Computed values

Formula, Symmetry, Case, Functional, Remark, Result
amorphous SiO₂ surface with 4.1 OH groups per nm², -, "band of the O-H stretch of OH bonded to Hf (the higher in wavenumber of 2 such; one mode per cell) at the reacting site before the step O-H* + O-Hf(OH)3* → (O)2Hf(OH)2* + H2O (earlier: HfCl4 binds at O-H and loses Cl as HCl, then H2O replaces the grafted group's Cl with OH, releasing HCl (three times)), 1.5 nm² surface cell", GGA-PBEsol, "such values missed their lab check in r2SCAN+rVV10; one small patch, and a learned potential made the glass", harmonic vibrational frequency 3842 cm^-1
bare Cu(111), -, "band of the Mo-O stretch of O bonded to Mo (one mode per cell) at the reacting site after the step MoOCl4 → MoOCl3* + Cl*, 0.9 nm² cell", rev-vdW-DF2, such values missed their lab check in r2SCAN+rVV10; the product may have lower forms, harmonic vibrational frequency 973 cm^-1
indium phosphide (InP), -, "Sn–Be complex (Sn_{In}–Be_{In}), charge 0, Cs symmetry, local vibrational mode: the highest of 6", PBEsol at r²SCAN's lattice, -, "harmonic vibrational frequency (64-site supercell, single k-point) 472 cm^-1"
gallium arsenide (GaAs), -, "Sn–C complex (Sn_{Ga}–C_{As}), charge 0, C3v symmetry, local vibrational mode: the highest of 2, 2-fold degenerate", PBEsol at r²SCAN's lattice, -, "harmonic vibrational frequency (64-site supercell, single k-point) 558 cm^-1"
β-Si3N4(0001) with 6.0 NH2 and 6.0 NH per nm², -, "band of the Si-N stretch of NH2 bonded to Si (mixed with the motion of the slab's own bonds; 5 modes per cell) at the reacting site before the step N-H* + Hf(NEtMe)4 → N-Hf(NEtMe)3* + HNEtMe, 1.5 nm² cell", r²SCAN+rVV10, such values missed their lab check in r2SCAN+rVV10, intensity-weighted centroid of the harmonic frequencies 834 cm^-1; harmonic band position after H → D exchange 791 cm^-1
hydroxylated monoclinic ZrO₂(001) slab carrying 7.5 bridging OH groups per square nanometer, -, "band of the Mo-O stretch of O bonded to Mo and Zr (one mode per cell) at the reacting site after the step O-H* + MoO2Cl2 → O-MoO2Cl* + HCl, 1.1 nm² surface cell", rev-vdW-DF2, such values missed their lab check in r2SCAN+rVV10; the product may have lower forms, harmonic vibrational frequency 849 cm^-1
"hydroxylated monoclinic HfO2(-111), with 2.3 terminal OH and 2.3 bridging OH per nm²", -, "band of the Hf-O stretch of OH bonded to Hf (one mode per cell) at the reacting site before the step O-H* + SiCl4 → O-SiCl3* + HCl, 1.3 nm² cell", GGA-PBEsol, "such values missed their lab check in r2SCAN+rVV10; less sure, as it couples to atoms that were held", harmonic vibrational frequency 513 cm^-1
bare AlN(101̄0), -, "band of the C-H stretch of CH3 bonded to N (the highest in wavenumber of 6 such; one mode per cell) at the reacting site after the step Hf(NMe2)4 → Hf(NMe2)3* + NMe2*, 0.9 nm² surface cell", rev-vdW-DF2, the product may have lower forms, harmonic vibrational frequency 3122 cm^-1
"OH/H-terminated Ge(100)-(2×1) (one of each per dimer, all OH on the same side of the dimer row)", -, "band of the Hf-N stretch of N bonded to two C and Hf (mixed with the N-C stretch of CH2 bonded to C and N; the 2nd highest in wavenumber of 3 such; one mode per cell) at the reacting site after the step O-H* + Hf(NEtMe)4 → O-Hf(NEtMe)3* + HNEtMe, 1.3 nm² surface cell", r²SCAN+rVV10, the product may have lower forms, harmonic vibrational frequency 517 cm^-1; harmonic band position after H → D exchange 463 cm^-1
GaN(101̄0) with NH₂ and H coadsorbed one per site on all first-layer Ga and N atoms respectively, -, "band of the Ga-N stretch of NH2 bonded to Ga (2 modes per cell) at the reacting site after the step N-H* + HfCl4 → N-HfCl3* + HCl, 1.0 nm² surface cell", GGA-PBEsol, the product may have lower forms, intensity-weighted centroid of the harmonic frequencies 607 cm^-1
hydroxylated α-Al₂O₃(0001) surface with 15.3 bridging OH groups per nm², -, "band of the symmetric Mo-F stretch of F bonded to Mo (one mode per cell) at the reacting site after the step O-H* + O-MoF5* → (O)2MoF4* + HF (earlier: MoF6 binds at O-H and loses F as HF), 1.4 nm² surface cell", r²SCAN+rVV10, "such values missed their lab check in r2SCAN+rVV10; the product may have lower forms; less sure, as it couples to atoms that were held", harmonic vibrational frequency 624 cm^-1
aluminum arsenide (AlAs), -, "Te–Si complex (Te_{As}–Si_{Al}), charge 0, C3v symmetry, local vibrational mode: the highest of 3, 2-fold degenerate, in a phonon gap", HSE06 at r²SCAN's lattice, "its lab check passed, but had no case like this", "harmonic vibrational frequency (64-site supercell, single k-point) 328 cm^-1"
zincblende Si₀.₅Ge₀.₅, -, "O–P complex (Oᵢ–P_{Ge}), an ordered alloy, charge -1, C2v symmetry, local vibrational mode: the 4th highest of 8", r²SCAN, -, harmonic frequency 432 cm^-1
amorphous InGaZnO₄ surface with 6.9 OH groups per nm², -, "gain peak (mostly the O-H stretch of OH bonded to Ga and Ti) in the infrared difference spectrum (after less before, reacting groups only, field normal to the surface, 20 cm-1 line width) of the step O-H* + TiCl4 → O-TiCl3* + HCl, 1.2 nm² surface cell", r²SCAN+rVV10, "such values missed their lab check in r2SCAN+rVV10; one small patch, and a learned potential made the glass; the product may have lower forms", harmonic vibrational frequency 3686 cm^-1
zinc-blende GaP, F-43m, "interstitial H, charge +1, C3v symmetry, local vibrational mode: the 2nd highest of 4, 2-fold degenerate", PBEsol at r²SCAN's lattice, -, "harmonic vibrational frequency (64-site supercell, single k-point) 422 cm^-1"
clean Ir(111) surface, -, "band of the antisymmetric deformation of CH3 bonded to N (mixed with the umbrella of CH3 bonded to N; the lower in wavenumber of 2 such; one mode per cell) at the reacting site after the step Ti(NMe2)4 → Ti(NMe2)3* + NMe2*, 1.0 nm² surface cell", r²SCAN+rVV10, such values missed their lab check in r2SCAN+rVV10; the product may have lower forms, harmonic vibrational frequency 1387 cm^-1; harmonic band position after H → D exchange 999 cm^-1
anatase TiO₂, -, "N–Al complex (N_{O}–Al_{Ti}), charge +4, C1 symmetry, local vibrational mode: the 2nd highest of 4, an asymmetric O-N-O stretch", r²SCAN, "its lab check passed, but had no case like this; the structure may be metastable in r2SCAN", harmonic frequency 1250 cm^-1; harmonic vibrational frequency with the defect's ¹⁴N replaced by ¹⁵N 1224 cm^-1; harmonic vibrational frequency with ¹⁸O substituted for ¹⁶O at an O site 1.27 Å from the defect N atom 1231 cm^-1
clean Ru(0001) surface, -, "loss peak (mostly the symmetric C-H stretch of CH3 bonded to O) in the infrared difference spectrum (after less before, reacting groups only, field normal to the surface, 20 cm-1 line width) of the step OMe* → H2C=O* + H* (earlier: OMe is adsorbed alone), 1.0 nm² surface cell", r²SCAN+rVV10, such values missed their lab check in r2SCAN+rVV10; the product may have lower forms, harmonic vibrational frequency 3000 cm^-1
h-BN, -, "H–O complex (Hᵢ–O_{N}), at the measured lattice, charge +1, Cs symmetry, local vibrational mode: the only one, mainly a stretch of B-H", GGA-PBEsol, -, "harmonic vibrational frequency (96-site supercell, single k-point) 1694 cm^-1"
clean Mo(110) surface, -, "band of the rock of CH3 bonded to C (mixed with the wag of CH2 bonded to C and Zn; the 2nd highest in wavenumber of 5 such; one mode per cell) at the reacting site after the step ZnEt2 → ZnEt* + Et*, 1.1 nm² surface cell", r²SCAN+rVV10, such values missed their lab check in r2SCAN+rVV10; the product may have lower forms, harmonic vibrational frequency 1143 cm^-1; harmonic band position after H → D exchange 945 cm^-1
4H-SiC, No. 186, "Si–Si complex (Si_{C}–Si_{C}), 4H polytype, charge 0, Cs symmetry, local vibrational mode: the highest of 5, in a phonon gap", r²SCAN, "its lab check passed, but had no case like this", harmonic frequency 690 cm^-1; harmonic frequency with the defect's ²⁸Si replaced by ³⁰Si 686 cm^-1
2H-WSe₂, -, "vacancy–O complex (V_{W}–O_{Se}), 2H polytype, at the measured lattice, charge -2, C1 but nearly Cs symmetry, local vibrational mode: the highest of 3", RPBE, the ground state's spin is unsure, "harmonic vibrational frequency (72-site supercell, single k-point) 582 cm^-1"
rhombohedral LaAlO₃, No. 167, "H–Hf complex (Hᵢ–Hf_{Al}), charge 0, C1 symmetry, local vibrational mode: the highest of 3 found about its light atoms, mainly a stretch of Hf-H", r²SCAN, -, harmonic frequency 1633 cm^-1; harmonic frequency with the defect's H replaced by D 1167 cm^-1
alpha-quartz GeO2, P3121, "Hf on Ge's site next to interstitial H, charge +1, C1 symmetry, local vibrational mode: the highest of 3, mainly a stretch of O-H", PBEsol at r²SCAN's lattice, "rough, as the stretch pulls hard on its neighbours", harmonic frequency 2404 cm^-1
"(110) face of zinc-blende ZnS covered with one H₂S per outermost zinc atom, with one in three molecules dissociated into SH and H", -, "band of the antisymmetric Hf-Cl stretch of Cl bonded to Hf (one mode per cell) at the reacting site after the step S-H* + HfCl4 → S-HfCl3* + HCl, 1.2 nm² surface cell", GGA-PBEsol, the product may have lower forms, harmonic vibrational frequency 341 cm^-1
clean Si(001)-2×1, -, "band of the scissor of GeH2 bonded to two Ge (mixed with the scissor of GeH2 bonded to Ge; one mode per cell) at the reacting site after the step Ge2H6(g) → Ge2H5* + H* (at the two atoms of one dimer (bare Si and bare Ge)), 2.4 nm² cell", r²SCAN+rVV10, the product may have lower forms, harmonic vibrational frequency 848 cm^-1; harmonic band position after H → D exchange 604 cm^-1
bixbyite In₂O₃, No. 206, "N–N complex (N_{O}–N_{O}), charge +1, C2 symmetry, local vibrational mode: the only one, mainly a stretch of N-N", r²SCAN, "its lab check passed, but had no case like this", harmonic frequency 997 cm^-1; vibrational frequency in the harmonic approximation with both defect N atoms labeled as ¹⁵N rather than ¹⁴N 963 cm^-1
HfZrO4, Pc, "La on Zr's site next to interstitial H, polar orthorhombic phase, Hf and Zr in alternate (001) planes, charge -2, C1 symmetry, local vibrational mode: the 3rd highest of 3", RPBE at r²SCAN's lattice, -, "harmonic vibrational frequency (96-site supercell, single k-point) 1112 cm^-1"